Fe-Co-Pd-Ni compound Fe₂CoPd₂Ni [Amm2], uniaxial strain ε = +3% along [010] | PET-OMat-S (machine-learned potential) | average volume per atom 12.9 Å³ per atom
yttrium scandium indium nitride YSc₂In₂N₅ [R3m], R3m-type order, 12% pairs of dissimilar atoms | PBEsol | ΔHf -1.12 eV/atom
GeInSbTe₄, nanosheet | PBEsol (remark: doubtful) | vacuum work function 4.49 eV
scandium yttrium nitride Sc₂YN₃ [P3̄m1], biaxial ε∥ = -0.5%, (0001) plane | PBEsol | average DOS within approximately ±0.2 eV of the Fermi level 0.030 states/eV per atom | total energy per atom referenced to zero strain 0.929 meV per atom | half-trace of the in-plane stress tensor (compression negative) -2.237 GPa
face-centered cubic Au | revPBE | bulk modulus B 126 GPa [expt.: bulk modulus = 172 GPa (298 K, adiabatic, polycrystalline average)]
GaSbSe₂Te, nanosheet, +3% equibiaxial in-plane strain | PBE (remark: doubtful) | electron affinity (EA) 5.37 eV
ordered PbTe₀.₇₅Se₀.₂₅ [Pm3̄m], uniaxial strain ε = -1% along [110] | PET-MAD-S 1.6 (machine-learned potential) | average volume per atom 33.8 Å³ per atom
CuGaAsCl [I2₁2₁2₁], at 8 GPa | PBE | lattice parameter a 5.539 Å | unit cell dimension b 5.791 Å | c-axis lattice parameter 9.884 Å | ρ_calc 5.104 g cm⁻³ | average nearest-neighbor distance 2.329 Å | shortest As nearest-neighbour distance 2.307 Å
tantalum vanadium silicide Ta₂VSi₆ [C222], biaxial ε∥ = -1.5%, (001) plane | PBE | average volume per atom 13.8 Å³ per atom
rhombohedral LaAlO₃, uniaxial strain ε = +0.75% along [112̄0] | PBE | conduction-band effective mass 0.68 m_0
Sr2RuNbO6 [I4/m] | PBE (remark: doubtful) | average DOS within approximately ±0.4 eV of the Fermi level 0.293 states/eV per atom | spin polarization around the Fermi energy -59.19 %
indium gallium arsenide In₂GaAs₃ [Imm2], biaxial ε∥ = +1%, (001) plane | PBE | average volume per atom 27.8 Å³ per atom